Calculated properties

[r2SCAN] tetragonal Zr2TaNbNi4Ge8 [I4mm] (remark: doubtful: the cells may be in different spin or electronic states, so their differences needn't come from the stated change): ZrNbNi2Ge4–ZrTaNi2Ge4 mixing energy (P4mm endmembers as reference) = 5.352 meV atom⁻¹